{"compound": "C28H26N4NiS4", "space_group": "P-1", "method": "r2SCAN+rVV10", "energy separation ΔE to the next valence band [eV]": 0.13}
{"compound": "rhombohedral Sr₄ZnRe₂O₁₂", "space_group": "R3̄m, no. 166", "method": "r²SCAN", "energy separation ΔE to the next valence band [eV]": 0.00}
{"compound": "orthorhombic C₉H₁₉AlN₂", "space_group": "Pmmn, no. 59", "method": "r2SCAN+rVV10", "energy separation ΔE to the next valence band [eV]": 0.27}
{"compound": "tetragonal sodium tetrachloropalladate(II)", "space_group": "P4/ncc, no. 130", "method": "r²SCAN", "energy separation ΔE to the next valence band [eV]": 0.00}
{"compound": "monoclinic K₂SrCu₂Cl₆", "space_group": "C2/m, no. 12", "method": "r2SCAN+rVV10", "energy separation ΔE to the next valence band [eV]": 0.02}
{"compound": "orthorhombic La₃ScSe₆", "space_group": "Cmc2₁, no. 36", "method": "r2SCAN+rVV10", "energy separation ΔE to the next valence band [eV]": 0.00}
{"compound": "SrZnOTe", "space_group": "Pnma", "method": "r²SCAN", "energy separation ΔE to the next valence band [eV]": 0.07}
{"compound": "triclinic C₁₀H₉F₂N₃O", "space_group": "P1̄, no. 2", "method": "r2SCAN+rVV10", "energy separation ΔE to the next valence band [eV]": 0.08}
{"compound": "Ca2GaSbO6", "space_group": "P21/c", "method": "r²SCAN", "energy separation ΔE to the next valence band [eV]": 0.00}
{"compound": "orthorhombic Rb₂MgSn", "space_group": "Cmcm, no. 63", "method": "r²SCAN", "energy separation ΔE to the next valence band [eV]": 0.21}
{"compound": "triclinic C₉H₁₂ClN₃O₃Zn", "space_group": "P1̄, no. 2", "method": "r2SCAN+rVV10", "energy separation ΔE to the next valence band [eV]": 0.16}
{"compound": "RbTl2HoCl6", "space_group": "R3", "method": "r2SCAN+rVV10", "energy separation ΔE to the next valence band [eV]": 0.19}